Calculations on holes in the valence band of wurtzite-derived Zn3MoN4 with r2SCAN + spin-orbit coupling yield a maximum PF/τ at 300 K of 8.0 ×10¹⁰ W/(m K² s), a maximum PF/τ at 600 K of 20 ×10¹⁰ W/(m K² s) and a maximum PF/τ at 900 K of 28 ×10¹⁰ W/(m K² s).
Calculations on BiMnSe3 (P21/m) with r2SCAN+rVV10 (remark: without LO-TO splitting) yield a highest phonon wavenumber at q = 0 (without LO–TO splitting) of 247 1/cm.
With HSE06 + spin-orbit coupling, we obtain for n-type conduction in barium thiocyanate (Ba(SCN)2) (C2/c) a maximum PF/τ at 300 K of 20 ×10¹⁰ W/(m K² s), a maximum PF/τ at 600 K of 30 ×10¹⁰ W/(m K² s) and a maximum PF/τ at 900 K of 36 ×10¹⁰ W/(m K² s).
With r2SCAN + spin-orbit coupling, we obtain for holes in CsBiO2 (C2/c) a maximum PF/τ at 300 K of 13 ×10¹⁰ W/(m K² s), a maximum PF/τ at 600 K of 23 ×10¹⁰ W/(m K² s) and a maximum PF/τ at 900 K of 27 ×10¹⁰ W/(m K² s).
Calculations on Y4C7 (P21/c) with r2SCAN + spin-orbit coupling (remark: The undoped crystal's own electrons and holes change the coefficient by 10 μV/K or more up to 10¹⁹ per cm³ at 900 K, and the second set's often at heavier doping and lower temperature too. Those values hang on the gap, and on giving electrons and holes the same relaxation time. r2SCAN usually makes a gap too narrow. HSE06 gives these bands a gap of 1.19 eV) yield an undoped electrical conductivity over relaxation time at 600 K of 0.0021 ×10¹⁸ per Ω m s and an undoped electrical conductivity over relaxation time at 900 K of 0.058 ×10¹⁸ per Ω m s.
With DFT (r2SCAN), we obtain for La3NbO7 (Cmcm) a Δa/a_0 in percent at a ΔV/V_0 of 1% of 0.14, a percentage b-axis strain at 1% volumetric strain of 0.54 and a % change in c per 1% change in cell volume of 0.31.
With r2SCAN+rVV10, we obtain for Cd2Sn2Sb3P (C2) a F_vib(50 K) of 23 meV atom⁻¹, a F_vib(100 K) of 16 meV atom⁻¹, a F_vib(200 K) of -11 meV atom⁻¹, a F_vib(298 K) of -49 meV atom⁻¹, a F_vib(600 K) of -209 meV atom⁻¹ and a F_vib(1000 K) of -482 meV atom⁻¹.
With DFT (r2SCAN), we obtain for MgRh2IrO6 (R3) (at 300 K) a phonon frequency at 50% of cumulative κ_lat (grain size 100 nm) of 99 1/cm and a phonon frequency at 90% of cumulative κ_lat (grain size 100 nm) of 187 1/cm.